Computed values

Formula & Space group & Theory & Remark & Formation enthalpy [eV atom⁻¹] \\
\hline
Cd4S2TeSe & I-42m & PBEsol & - & -0.5 \\
hexagonal Br$_{3}$CsV & P6$_{3}$/mmc & SevenNet-l3i5 (machine-learned potential) & not the ground state & -1.3 \\
trigonal SeTeZr & P3m1 & WC & doubtful: it includes the strain energy of another functional's geometry & -1.1 \\
monoclinic NbS$_{3}$Se$_{5}$W$_{3}$ & Pm & LDA & - & -0.8 \\
monoclinic Br$_{3}$I$_{3}$KLi$_{3}$Tl$_{2}$ & Cm & PBEsol & - & -1.3 \\
orthorhombic C$_{2}$NbTi$_{3}$ & Imm2 & PET-MAD-S 1.6 (machine-learned potential) & - & -0.8 \\
monoclinic Al$_{2}$AsGaP$_{2}$ & Cm & PBE+D3(BJ) & doubtful: it includes the strain energy of another functional's geometry & -0.5 \\
Pb4Te3Se & Pm-3m & LAK & - & -0.5 \\
trigonal CdMgO$_{4}$Zn$_{2}$ & P3m1 & MACE-MPA-0 (machine-learned potential) & - & -1.7 \\
monoclinic S$_{2}$Se$_{2}$SnTa & Pm & LDA & doubtful: it includes the strain energy of another functional's geometry & -0.7 \\
monoclinic CdO$_{2}$Zn & Pm & PBE & - & -1.1 \\
PdCu5 & C2/m & PBE & - & 0.0 \\